Computed values

* Ta2O5 (space group Pbam), Ta-site Ti, 1 in 8: DFT-PBEsol unit-cell edge length a 5.823 Å, b-axis lattice constant 12.00 Å, length of lattice vector c 3.622 Å, mean distance between the dopant and its 5 nearest neighbours 1.888 Å, change in cell volume per atom 3.964 %
* In4As3P (space group P-43m): DFT-PBE unit-cell edge length a 6.118 Å, ρ_calc 5.186 g/cc, mean nearest-neighbour (NN) spacing 2.626 Å, average distance from As to its 4 nearest neighbors 2.665 Å
* M'-YTaO4, Ta-site W, 1 in 4: DFT-PBEsol unit-cell edge length a 5.106 Å, b-axis lattice constant 5.430 Å, length of lattice vector c 5.275 Å, mean distance between the dopant and its 6 nearest neighbours 2.005 Å, change in cell volume per atom -0.095 %
* LaYO3 (space group P2_1/m): DFT (LDA) unit-cell edge length a 5.778 Å, b-axis lattice constant 3.735 Å, length of lattice vector c 6.575 Å